Simulation summary

Within MACE-MPA-0 (machine-learned potential), AgSr$_{2}$Zn in P4/mmm (remark: without LO-TO splitting) is found to have a highest phonon wavenumber at q = 0 (without LO–TO splitting) of 102 cm⁻¹. Within DFT (PBEsol), CeGeLi in P6$_{3}$/mmc (remark: without LO-TO splitting) is found to have a highest phonon wavenumber at q = 0 (without LO–TO splitting) of 429 cm⁻¹.